Formula & Symmetry & Theory & Result \\
\hline
tetragonal AuNb2Ni2 & P4/mbm & r2SCAN & atomic volume 15 Å³/atom \\
orthorhombic Ag2BaBiF8 & Pmn21 & HSE06 & calculated band gap in one spin channel 4.91 eV \\
orthorhombic In9Sr3Zn2 & Immm & r2SCAN & unscreened plasma energy of the conduction electrons 4.08 eV; smallest principal Drude plasma energy ħω_p 3.87 eV; lowest plasmon excitation energy 11.05 eV; plasmonic quality factor −ε_1/ε_2 at 633 nm 0.38; solar absorptance α_s (opaque) 32 %; VLT (10 nm film) 17 % \\
TbMg2 & P63/mmc & r2SCAN & reflectivity for light of wavelength 450 nm 53 %; reflectivity for light of wavelength 550 nm 47 %; reflectivity for light of wavelength 633 nm 53 %; reflectivity for light of wavelength 650 nm 54 % \\
nickelbischofite (NiCl2·6H2O) & - & r2SCAN+U+rVV10 & electron effective mass m_n* (density of states) 16 m₀; CB effective density of states at 300 K 1.7e+21 cm^-3; separation between the lowest conduction band and the next one of the same spin 0.50 eV; effective hole mass 14 m₀; valence-band density-of-states effective mass 9.6 m₀; N_V (300 K) 7.4e+20 cm^-3 \\
trigonal BaMnO6Pu & P-31c & r2SCAN+U & magnitude of C_Q(Mn) 9.76 MHz; max. NQR freq. (Mn) 2.74 MHz; O-site V_zz 6.71 ×10²¹ V/m²; O quadrupolar asymmetry parameter η_Q 0.86; magnitude of C_Q(O) 4.15 MHz; max. NQR freq. (O) 1.12 MHz \\
tetragonal InPd4Sb3Sr2 & P-4m2 & r2SCAN & width of the hyperbolic region 0.00 eV; mean imaginary dielectric constant ε₂ due to interband transitions at wavelengths of 800 to 2500 nm 25 \\
triclinic CuKO8S2 & P-1 & r2SCAN shifted to the HSE06 gap & refractive index n for 589 nm light polarised at 47° to the c axis 1.69; n(589 nm) at 41° from the a axis 2.99; refractive index at 589 nm for light polarized at 33° to b 3.68 \\
EuWO4 & I41/a & r2SCAN+U & ⟨μ_spin(Eu)⟩ including induced moments 6.99 Bohr magnetons \\
hexagonal Cu2Mg3PdY3 & P-62m & r2SCAN & volume-specific absorption cross-section σ_abs/V of a small sphere in H₂O (400–700 nm) 27 μm²/μm³; volume-specific absorption cross-section σ_abs/V of a small sphere in H₂O (700–1350 nm) 6.2 μm²/μm³ \\
orthorhombic Ca6SnZn2 & Immm & r2SCAN & mean atoms-in-molecules (AIM) basin volume for Ca 18.7 Å3; mean atoms-in-molecules (AIM) basin volume for Zn 41.9 Å3; mean atoms-in-molecules (AIM) basin volume for Sn 64.0 Å3 \\
monoclinic BiSe6Sm2Tl3 & C2/m & r2SCAN+rVV10 shifted to the HSE06 gap & real part of the refractive index for E ∥ b at 589 nm 3.56; refractive index at 589 nm for light polarized almost perpendicular to the bc plane 3.61; refractive index n for 589 nm light polarised at 5° to the c axis 3.71 \\
InAlTe3 & Cc & r2SCAN+rVV10 & G-modulus 15.7 GPa; Young's modulus 39.2 GPa; Poisson ratio (ν) 0.25; D_calc 5.13 g/cm³; bulk modulus B 26.0 GPa; universal elastic anisotropy (A_U) 1.3 \\
tetragonal Al5Mg2Ti & I4/mmm & r2SCAN & unscreened plasma energy of the conduction electrons 4.58 eV; smallest principal Drude plasma energy ħω_p 4.24 eV; lowest plasmon excitation energy 15.05 eV; plasmonic quality factor −ε_1/ε_2 at 633 nm 0.12; solar absorptance α_s (opaque) 35 %; VLT (10 nm film) 13 % \\
tetragonal ordered SrMg1.5Zn0.5Sn2 & P-4m2 & r2SCAN & calculated fundamental gap including spin–orbit effects 0.00 eV \\
hexagonal Al3Hf5Zr & P63/mcm & r2SCAN & DOS at E_F with SOC 0.80 per eV per atom; cohesive energy E_c including the spin-orbit interaction 5.49 eV atom⁻¹ \\
monoclinic Au4CaIn5 & C2/m & r2SCAN & mean net atomic charge of Ca from Bader analysis 1.41 e; mean net atomic charge of Au from Bader analysis -1.01 e; mean net atomic charge of In from Bader analysis 0.52 e \\
trigonal AgCl6PuSn & P-31c & r2SCAN+U & magnetic polarization J 0.22 T \\
orthorhombic CoCrIr2 & Cmcm & r2SCAN & mean atoms-in-molecules (AIM) basin volume for Cr 9.1 Å3; mean atoms-in-molecules (AIM) basin volume for Co 9.9 Å3; mean atoms-in-molecules (AIM) basin volume for Ir 16.7 Å3 \\
orthorhombic AuGeTe & Pmn21 & r2SCAN+rVV10 & shortest Au–Ge bond length 2.55 Å; shortest Ge–Te bond length 2.68 Å \\
hexagonal In3LaMg2 & P63/mmc & r2SCAN & plasma frequency ω_p 4.34 eV; root-mean-square Fermi velocity 6.24 ×10⁵ m/s; λ × ρ_0 17.2 ×10⁻¹⁶ Ω m²; lowest Drude plasma frequency 3.85 eV; ω_p,max 5.17 eV; product of resistivity and electron mean free path along the most favourable axis 12.4 ×10⁻¹⁶ Ω m² \\
hexagonal F14Mg3Sr4 & P-62m & r2SCAN & Mg-site V_zz 2.01 ×10²¹ V/m²; Mg quadrupolar asymmetry parameter η_Q 0.28; magnitude of C_Q(Mg) 9.66 MHz; max. NQR freq. (Mg) 2.85 MHz \\
monoclinic ordered Na1.5Li0.5ZrS3 & C2/m & r2SCAN & m_e* 0.77 m₀ \\
triclinic Ag8GeTe6 & P1 & r2SCAN+rVV10 & occupied Te 5s band center relative to the valence band maximum -11.47 eV; 5p orbital population per Te atom (occupied states) 4.6; occupied Te 5p band center relative to the valence band maximum -2.97 eV \\